{"compound": "monoclinic ZrO2", "space_group": "P21/c", "system": "Ir on Zr's site, charge +2, spin 3/2, about C1 symmetry, nucleus: O with 1 Ir at 1.98 Å and 3 Zr at 2.23 to 2.42 Å, 1.98 Å from the atom with the most spin", "method": "PBEsol on HSE06 geometries", "a_iso(¹⁷O) [MHz]": -2.44, "axial component of the ¹⁷O hyperfine tensor, (A∥ − A_iso)/2 [MHz]": 4.12, "CQ(¹⁷O) [MHz]": -4.18, "∫(ρ↑ − ρ↓) dV over the atom's Voronoi cell [electrons]": 0.149}
{"compound": "baddeleyite-type HfO₂", "system": "complex of hafnium-site scandium and hafnium-site silicon (Sc_Hf–Si_Hf), charge 0, spin 1/2, about C1 symmetry, nucleus: O with 1 Si at 1.73 Å and 1 Hf at 2.21 Å, with the most spin", "method": "PBEsol on HSE06 geometries", "remark": "a lower, rearranged state exists", "a_iso(¹⁷O) [MHz]": -45.1, "axial component of the ¹⁷O hyperfine tensor, (A∥ − A_iso)/2 [MHz]": -73.9, "CQ(¹⁷O) [MHz]": 7.49, "∫(ρ↑ − ρ↓) dV over the atom's Voronoi cell [electrons]": 0.468}
{"compound": "quartz-type GeO₂", "system": "complex of germanium-site aluminum and germanium-site silicon (Al_Ge–Si_Ge), charge 0, spin 1/2, about C1 symmetry, nucleus: O with 1 Al at 1.72 Å and 1 Ge at 1.72 Å, 2.68 Å from the atom with the most spin", "method": "PBEsol on HSE06 geometries", "remark": "HSE06, which gave the structure, may spread the hole too far", "a_iso(¹⁷O) [MHz]": -8.35, "axial component of the ¹⁷O hyperfine tensor, (A∥ − A_iso)/2 [MHz]": -29.9, "CQ(¹⁷O) [MHz]": -4.56, "∫(ρ↑ − ρ↓) dV over the atom's Voronoi cell [electrons]": 0.197}
{"compound": "theta-Al₂O₃", "system": "aluminum-site magnesium (Mg_Al), charge 0, spin 1/2, on the Al site with 6 O at a mean 1.93 Å, about C1 symmetry, nucleus: O with 3 Al at 1.77 to 1.89 Å, 3.08 Å from the atom with the most spin", "method": "r2SCAN on HSE06 geometries", "remark": "HSE06, which gave the structure, may spread the hole too far; in a test radical the isotropic part was over 25% off the all-electron value", "a_iso(¹⁷O) [MHz]": -5.55, "axial component of the ¹⁷O hyperfine tensor, (A∥ − A_iso)/2 [MHz]": -6.32}
{"compound": "MgO", "space_group": "Fm-3m", "system": "B on Mg's site next to N on O's site, charge -1, spin 1/2, about Cs symmetry, nucleus: O with 5 Mg at 1.97 to 2.08 Å, 2.4 Å from the atom with the most spin, mean of 2 alike", "method": "PBEsol on HSE06 geometries", "remark": "this charge is never the stable one", "a_iso(¹⁷O) [MHz]": -59.1, "axial component of the ¹⁷O hyperfine tensor, (A∥ − A_iso)/2 [MHz]": -5.25, "CQ(¹⁷O) [MHz]": 0.56, "∫(ρ↑ − ρ↓) dV over the atom's Voronoi cell [electrons]": 0.043}